Simulation summary

Within r2SCAN on HSE06 geometries, the Au$_{Si}$ defect in 3C-SiC (F$\bar{4}$3m) (3C polytype, charge -2, spin 1/2, about Cs symmetry, nucleus: Si with 4 C at 1.82 to 1.90 Å, 1.82 Å from the atom with the most spin) (remark: the isotropic part lacks core polarization) is found to have an isotropic part of the ²⁹Si hyperfine tensor of 15.3 MHz and an axial spin-dipolar term b of the ²⁹Si A-tensor (A∥ = a$_{iso}$ + 2b) of 0.23 MHz.